Sr5CaMg4 [No. 123] | r²SCAN | E_form -0.03 eV atom⁻¹